First-principles data

- amorphous Si40O40N18C10H14 cell representing SiOCN with 11 at.% H, one NH3 molecule, energetically preferred site in one glass model, centered 2.33 Å from the nearest atom of the unperturbed network, closest approach N–Si at 2.01 Å: rev-vdW-DF2 on r²SCAN+rVV10 geometries (remark: not checked against measurements; the glass is a bond-switching model) dissolution energy (referenced to the free gas, negative if favorable) -0.79 eV
- Si(001)-2x1:H, reaction SiHCl(g) + H* → SiH2Cl* (insertion in a surface bond) at a surface Ge atom next to Si, 2.36 nm² surface cell: transition-state theory on RPBE//r²SCAN+rVV10 (remark: not checked against measurements; a lower path may exist) base-10 logarithm of the per-site rate (s⁻¹, per free site) of barrier crossing from the gas at 1 Torr and 400 °C 1.3, base-10 logarithm of the per-site rate (s⁻¹, per free site) of barrier crossing from the gas at 1 Torr and 600 °C 1.5, base-10 logarithm of the per-site rate (s⁻¹, per free site) of barrier crossing from the gas at 1 Torr and 800 °C 1.6, base-10 logarithm of the per-site rate (s⁻¹, per free site) of barrier crossing from the gas at 1 Torr and 1000 °C 1.7
- second transition state in the aqueous cleavage of the Si-O bond of Si(CH(CH3)2)(OH)2-OSiH3 (a cluster model of a low-k film or a silane's monolayer) by HF with H3O⁺, 3 further explicit waters, etchant at 1 mol/L, its parts already together, associative path; at this point: H transfer: B3LYP-D4/C-PCM Si–O distance to the leaving group 1.836 Å, modulus of the imaginary frequency ωi 406 cm-1
- polar orthorhombic (Pca21) Hf0.5Zr0.5O2 with Y on 12.5% of the cation sites and compensating vacancies on 3.12% of the O sites, stress-free, one quasi-random Hf14Zr14Y4O62 cell, single domain, axis 1 the long one and 3 along the polarization as counted from fluorite: DFT-LDA (remark: not checked against measurements; functionals disagree widely) e33 -0.75 C m⁻²